Simulation summary

According to HSE06-D3(BJ)//r2SCAN+rVV10, the etch step (*O)3Hf(OH) + HF(g) + H2O(g) → (*O)3HfF + H2O(g) + H2O(g) (HF replacing OH, with H2O as the proton's relay; Hf in place of the reacting Si atom) on single-silanol-terminated (101) surface of α-cristobalite SiO2 with a hydroxyl density of 4.9 nm⁻² (1.63 nm² slab model) (remark: not checked against measurements; a lower adsorbed state, with the proton already passed, may exist) has a co-adsorption energy of both molecules before reaction (negative if bound) of -1.59 eV.